Computed values

Crystal & Space group & Theory & Bulk modulus [GPa] & measured \\
\hline
SnS & P2$_1$/m & r2SCAN+rVV10 & 33 & SnS (gamma): bulk modulus = 86 GPa \\
HfSrTeO$_6$ & P312 & MACE-MPA-0 (machine-learned potential) & 89 & - \\
Cu$_3$Pt$_2$Co$_2$ & C2/m & MACE-MPA-0 (machine-learned potential) & 175 & - \\
Cd$_6$S$_2$Se$_3$Te & Cm & LDA & 56 & - \\